First-principles data

aqueous cleavage of the Ge-O bond of Ge(GeH3)3-OGeH3 (a cluster model of germanium's native oxide) by acid hydrolysis with H3O⁺, extra explicit waters: 3, etchant: 1 M, mechanism: associative | PBE0-D3(BJ)/SMD//B3LYP-D4 (remark: this method missed its lab check) | Gibbs free energy of the reactant complex relative to the separated reactants at 25 °C: 10.9 kJ/mol | G_rel of the intermediate (adduct, 25 °C, separated reactants as reference): 26.5 kJ/mol | free energy of the second transition state (Ge–O bond breaking and hydrogen transfer) with respect to the isolated reactants at 25 °C: 23.4 kJ/mol | Gibbs free energy change from the separated reactants to the product complex at 25 °C: 14.5 kJ/mol
Si3Ge (P-4m2) with B on 1.04% of the Si sites (3.8×10²⁰ cm⁻³), ordered alloy, periodic array of neutral dopants, site beside 4 Si, at the undoped r2SCAN lattice, site symmetry -42m, no spin-orbit coupling | HSE06 on r²SCAN geometries (remark: not checked against measurements; another form is close in energy, and other methods may prefer it) | free holes per dopant: 1
ZnInGaO4 (R3m), Gd on In's site, ordered model, neutral, 1e20 defects/cm³, averaged over directions | PBEsol (partly with r²SCAN force constants) + T-matrix and Boltzmann transport (remark: the same calculation in r2SCAN missed its lab check; the real, disordered material conducts heat much less well; probably a little high, from the phonon mesh) | loss of lattice thermal conductivity (LTC) at 300 K: 8.8 % | 300 K thermal resistivity rise due to defects: 4.2 m K/kW
rutile SnO2 (P42/mnm), Ag on Sn's site, charge -1, spin 1, about D2h symmetry, nucleus: O with 2 Sn at 2.02 Å and 1 Ag at 2.12 Å, 2.12 Å from the atom with the most spin, mean of 2 alike | PBEsol on HSE06 geometries | ¹⁷O Fermi contact term: -47.7 MHz | uniaxial hyperfine constant b of the oxygen-17 nucleus (A∥ = a + 2b): -10.9 MHz | ¹⁷O nuclear quadrupole coupling e²Qq/h: 7.53 MHz | N↑ − N↓ in the atom's Voronoi cell: 0.140 electrons
Ag_4 on clean rutile TiO2(110), lowest-energy geometry found, no chemical reaction with the support | r²SCAN+rVV10 (remark: this method missed its lab check; depends on the slab's thickness) | Eb/n relative to isolated adatoms (positive = attractive): 0.90 eV | energy to remove one atom from the cluster as an isolated adatom: 0.90 eV | formation energy per atom relative to the bulk metal: 1.19 eV | cohesive energy per atom of the adsorbed cluster, including its bonding to the surface, vs. free atoms (positive = bound): 1.98 eV | energy to split into supported clusters of 2 and 2 atoms: 0.61 eV
amorphous indium zinc oxide with an atomic In:Zn ratio of 1:2, O atom (bonded to 3 In and 1 Zn; to 2 In and 2 Zn without the defect; 1.91 Å from the defect) at an O vacancy holding one H (charge +1; as H on metal; the missing O was bonded to 1 In and 3 Zn; nearest metals Zn at 1.7 Å, In at 1.9 Å, Zn at 2.2 Å, Zn at 2.7 Å and In at 3.3 Å) | r²SCAN (remark: such values missed their lab check; a learned potential made the glass) | ¹⁷O NMR quadrupolar coupling parameter C_Q: 2.80 MHz | η (EFG): 0.77
amorphous mixed oxide of indium, gallium and zinc in the atomic proportions 3:1:1, Ga atom (bonded to 4 O at 1.85 to 1.86 Å), no defects, quench #7 | r²SCAN with semicore states (remark: such values missed their lab check; a learned potential made the glass) | quadrupole interaction constant C_Q of the ⁷¹Ga nucleus: -14.9 MHz
rearranged form of fluorinated α-Al2O3(1-102), with terminal F and bridging F, after adsorbing 1.6 HF per nm², removal of one surface atom as AlF3(g), surface unit cell of 1.22 nm² | RPBE//r²SCAN+rVV10 (remark: not checked against measurements; a rebuilt layer, which a real surface needn't reach; an upper bound) | removal energy of the most easily removed site found, with surface species providing any ligands: 2.02 eV